Computed values

formula & case & theory & remark & log₁₀ of the rate coefficient in cm³ molecule⁻¹ s⁻¹ at 100 °C in the high-pressure limit & log₁₀ of the rate coefficient in cm³ molecule⁻¹ s⁻¹ at 200 °C in the high-pressure limit & log₁₀ of the rate coefficient in cm³ molecule⁻¹ s⁻¹ at 300 °C in the high-pressure limit & log₁₀ of the rate coefficient in cm³ molecule⁻¹ s⁻¹ at 400 °C in the high-pressure limit \\
\hline
the gas-phase protolysis Ru(Me-amd)2(CO)2 + HN(CH3)2 → Ru(N(CH3)2)(Me-amd)(CO)2 + HMe-amd & HMe-amd: N,N'-dimethylacetamidine, Me-amd: N,N'-dimethylacetamidinate & transition-state theory with Eckart tunneling on ωB97M-V//ωB97X-D3(BJ) (ωB97X-V for some structures) & this method missed its lab check on rates; in ωB97M-V at 300 °C it's limited by the products' separation, so only an upper bound; overstated, as the saddle lies below the reactants & -24.8 & -21.1 & -18.7 & -16.9 \\
gas-phase ligand exchange SiH2(CH3)(N(CH3)2) + BH3 → SiH3N(CH3)2 + BH2CH3 & - & transition-state theory with Eckart tunneling on r2SCAN-D4//ωB97X-D3(BJ) & not checked against measurements & -16.8 & -16.3 & -15.9 & -15.6 \\
gas-phase reaction MoO2(acac)2 + SiH(NH2)3 → MoH(O)2(acac) + Si(NH2)3(OC(CH3)(CHC(O)(CH3))) & second reactant: a molecular model of a hydride on nitride; surface modeled: silicon nitride; acac: acetylacetonate & transition-state theory with Eckart tunneling on PW6B95-D3(BJ)//ωB97X-D3(BJ) (ωB97X-V for some structures) & not checked against measurements; part of the path wasn't followed, so the barrier may be higher & -30.8 & -27.6 & -25.6 & -24.1 \\
gas-phase abstraction W((CH3)3CN)2(N(CH3)2)2 + H → W((CH3)3CN)2(CH3NCH2)(N(CH3)2) + H2 & - & transition-state theory with Eckart tunneling on PBE0-D3(BJ)//ωB97X-D3(BJ) & not checked against measurements & -10.8 & -10.7 & -10.6 & -10.5 \\